Within r2SCAN on HSE06 geometries, S on Si's site next to Te on Si's site in diamond cubic Si (space group Fd-3m) (charge +1, spin 1/2, about Cs symmetry, nucleus: S with 3 Si at 2.29 to 2.31 Å, part of the defect, 2.31 Å from the atom with the most spin) (remark: probably depends on the cell's size; sensitive to the k-mesh) is found to have a quadrupole coupling eQVzz/h of ³³S of 30.1 MHz and a net spin on the atom (in its Voronoi cell) of 0.025 electrons.

S on O's site next to Sr on Hf's site in monoclinic HfO2 (space group P21/c) (charge +1, spin 1/2, on the O site with 3 Hf at a mean 2.08 Å, about C1 symmetry, nucleus: S with 2 O at 1.66 to 2.03 Å, 3 Hf at 2.49 to 3.31 Å and 1 Sr at 2.74 Å, part of the defect and with the most spin) was studied in PBEsol on HSE06 geometries (remark: this charge is never the stable one), where its quadrupole coupling eQVzz/h of ³³S equals -45.8 MHz and its net spin on the atom (in its Voronoi cell) equals 0.443 electrons.

A defect pair of titanium replacing aluminum and sulfur replacing nitrogen (TiAl–SN) in wurtzite aluminum nitride (space group P6_3mc, no. 186) (charge 0, spin 1, about C3v symmetry, nucleus: S with 3 Al at 2.20 Å and 1 Ti at 2.35 Å, part of the defect, 2.35 Å from the atom with the most spin) was studied in DD-PBE0 on HSE06 geometries, where its quadrupole coupling eQVzz/h of ³³S equals 3.12 MHz and its net spin on the atom (in its Voronoi cell) equals 0.073 electrons.